{"formula": "WB4", "sg": "P63/mmc", "xc": "r²SCAN", "net magnetization [μ_B/atom]": 0.0}
{"formula": "Al2CsPd4Te2", "sg": "#139", "xc": "r2SCAN+rVV10", "net magnetization [μ_B/atom]": 0.0}
{"formula": "O7Sn2Te", "sg": "#18", "xc": "r2SCAN+rVV10", "net magnetization [μ_B/atom]": 0.0}
{"formula": "CaLi2Mo2N4", "sg": "#166", "xc": "r²SCAN", "net magnetization [μ_B/atom]": 0.0}
{"formula": "B2 TiZn", "xc": "r²SCAN", "net magnetization [μ_B/atom]": 0.0}
{"formula": "AcPtGa", "sg": "P-62m", "xc": "r²SCAN", "net magnetization [μ_B/atom]": 0.0}
{"formula": "Br2Pd2S", "sg": "#141", "xc": "GGA-PBEsol", "net magnetization [μ_B/atom]": 0.0}
{"formula": "AlBeC2Sc", "sg": "#11", "xc": "r²SCAN", "net magnetization [μ_B/atom]": 0.0}
{"formula": "Ba4Cu2O7", "sg": "#12", "xc": "r²SCAN", "remark": "the magnetic order is undecided", "net magnetization [μ_B/atom]": 0.1}
{"formula": "Ag2BaSn2", "sg": "#139", "xc": "GGA-PBE", "net magnetization [μ_B/atom]": 0.0}
{"formula": "Cl6ErNa3", "sg": "#163", "xc": "r2SCAN+rVV10", "remark": "4f moments left out", "net magnetization [μ_B/atom]": 0.0}
{"formula": "BaCu3Sc2", "sg": "#139", "xc": "r²SCAN", "net magnetization [μ_B/atom]": 0.0}
{"formula": "Cu2MnNi2", "sg": "#139", "xc": "GGA-PBEsol", "net magnetization [μ_B/atom]": 0.0}
{"formula": "hexagonal triberyllium dinitride", "xc": "r2SCAN+rVV10", "net magnetization [μ_B/atom]": 0.0}
{"formula": "La7Pd3", "sg": "#186", "xc": "r²SCAN", "net magnetization [μ_B/atom]": 0.0}
{"formula": "CaErF6Na", "sg": "#143", "xc": "r²SCAN", "remark": "4f moments left out", "net magnetization [μ_B/atom]": 0.0}